Calculated properties

HSE gives interstitial hydrogen near the interface between amorphous Al2O3 and bixbyite In2O3(001) (2.3 Å into the bixbyite In2O3 from interface 1, bonded to 1 O at charge +1, bonded to 2 In at charge -1) (remark: one site in one model; one charge is only metastable; this method missed its lab check) a +1/0 thermodynamic transition level with respect to the VBM of bixbyite In2O3 of 5.41 eV, a transition level below conduction band of bixbyite In2O3 (+1/0) of -2.81 eV, a thermodynamic transition level ε(+1/0) relative to the valence band maximum of amorphous Al2O3 of 5.56 eV and a CTL (+1/0) depth below the a-Al2O3 CBM of -0.12 eV.